Calculated properties

cubic Pd3Sn (#221), at the lattice parameters of Ni3Sn by DFT (LDA) → DOS within ~0.2 eV of E_F 0.265 states/eV per atom, avg. Fermi velocity v_F 3.474 10⁵ m/s
Ba2N (R-3m), +1.2% biaxial strain in the (0001) plane by DFT (r2SCAN) → DOS within ~0.2 eV of E_F 0.491 states/eV per atom, avg. Fermi velocity v_F 3.279 10⁵ m/s, ħω_p (directional average) 2.106 eV, intraband plasma frequency ω_p (E ∥ ab) 2.563 eV, free-carrier plasma energy in the c direction 0.411 eV, bulk resistivity × MFP, directional mean 42.21 10⁻¹⁶ Ω m²
rhombohedral C2TaTi (#166) by WC → DOS within ~0.2 eV of E_F 0.295 states/eV per atom, avg. Fermi velocity v_F 6.793 10⁵ m/s
hcp Ag (P63/mmc), +2% uniaxial strain along [1-100] by SCC-DFTB (tight binding) → DOS within ~0.2 eV of E_F 0.354 states/eV per atom, avg. Fermi velocity v_F 11.10 10⁵ m/s, E(ε) − E(0) 1.342 meV atom⁻¹, uniaxial stress (+ tensile, − compressive) 0.977 GPa
AlCTi2 MAX phase (#194) by DFT-PBEsol → DOS within ~0.2 eV of E_F 0.333 states/eV per atom
cubic InRb (#227) by optB88-vdW (remark: doubtful) → DOS within ~0.2 eV of E_F 0.232 states/eV per atom
orthorhombic C3Hf2Ti (#71), at the lattice parameters of Nb2TiC3 by DFT (LDA) → DOS within ~0.2 eV of E_F 0.138 states/eV per atom
AlB2-type B2Zr by DFT-PBEsol → DOS within ~0.2 eV of E_F 0.102 states/eV per atom, ħω_p (directional average) 4.420 eV, intraband plasma frequency ω_p (E ∥ ab) 4.496 eV, free-carrier plasma energy in the c direction 4.263 eV, bulk resistivity × MFP, directional mean 23.08 10⁻¹⁶ Ω m², product of resistivity and electron mean free path in the ab plane 22.20 10⁻¹⁶ Ω m²
L12 Ir3Zr by DFT-PBEsol → DOS within ~0.2 eV of E_F 0.671 states/eV per atom, avg. Fermi velocity v_F 5.247 10⁵ m/s, ħω_p (directional average) 6.252 eV, bulk resistivity × MFP, directional mean 7.705 10⁻¹⁶ Ω m²
hcp Cd (P63/mmc), +1.5% biaxial strain in the (10-10) plane, other dimensions held by DFT-PBEsol (remark: doubtful) → DOS within ~0.2 eV of E_F 0.243 states/eV per atom, E(ε) − E(0) 3.956 meV atom⁻¹
tetragonal AlHf2 (#140), at the lattice parameters of Hf2Ni by WC → DOS within ~0.2 eV of E_F 0.876 states/eV per atom
trigonal Al3CoCu (#156) by DFT-PBEsol → DOS within ~0.2 eV of E_F 0.275 states/eV per atom, VRH shear modulus G 88.02 GPa, isotropic Young's modulus in the Voigt–Reuss–Hill (VRH) scheme 216.6 GPa, stiffness matrix element C11 245.4 GPa, stiffness matrix element C12 84.00 GPa, stiffness matrix element C13 63.69 GPa
fluorite-type H2V, (001)-plane biaxial strain: -1.5% by DFT-PBE → DOS within ~0.2 eV of E_F 0.477 states/eV per atom, avg. Fermi velocity v_F 3.409 10⁵ m/s, ħω_p (directional average) 5.045 eV, intraband plasma frequency ω_p (E ∥ ab) 4.949 eV, free-carrier plasma energy in the c direction 5.232 eV, bulk resistivity × MFP, directional mean 7.156 10⁻¹⁶ Ω m²
hexagonal C2VW (#187) by DFT-PBEsol → DOS within ~0.2 eV of E_F 0.498 states/eV per atom, avg. Fermi velocity v_F 4.807 10⁵ m/s, VRH shear modulus G 102.7 GPa, isotropic Young's modulus in the Voigt–Reuss–Hill (VRH) scheme 275.4 GPa, ħω_p (directional average) 5.639 eV, intraband plasma frequency ω_p (E ∥ ab) 4.347 eV
cubic Ga2Li (#225), at the lattice parameters of AuGa2 by PW91 → DOS within ~0.2 eV of E_F 0.449 states/eV per atom, avg. Fermi velocity v_F 10.99 10⁵ m/s, stiffness matrix element C11 21.49 GPa, stiffness matrix element C12 22.47 GPa, stiffness matrix element C44 -1.97 GPa
orthorhombic CNb (#63) by RPBE → DOS within ~0.2 eV of E_F 0.372 states/eV per atom, avg. Fermi velocity v_F 5.390 10⁵ m/s